{"formula": "monoclinic As2TeS2", "sg": "C2", "xc": "at 0 K, r2SCAN+rVV10", "largest clamped Pockels coefficient r [pm/V]": 11.36, "largest clamped n³r [pm/V]": 341.3, "clamped n³r over the permittivity along the field in the best direction [pm/V]": 24.84}
{"formula": "rhombohedral CaSnB2O6", "sg": "R-3", "case": "temperature: 300", "xc": "Boltzmann equation in PET-MAD, on a structure that the potential relaxed and DFT didn't", "mean lattice thermal conductivity at 300 K by the Boltzmann equation in a learned potential [W/(m K)]": 10.83, "lattice thermal conductivity in its best direction at 300 K by the Boltzmann equation in a learned potential [W/(m K)]": 12.33, "lattice thermal conductivity in its worst direction at 300 K by the Boltzmann equation in a learned potential [W/(m K)]": 7.83, "ratio of the best direction's lattice thermal conductivity to the worst's at 300 K by the Boltzmann equation in a learned potential": 1.58, "mean lattice thermal conductivity with one isotope of each element at 300 K by the Boltzmann equation in a learned potential [W/(m K)]": 11.12, "mean width of the phonons, as a share of their frequency, at 300 K by the Boltzmann equation in a learned potential [%]": 1.30}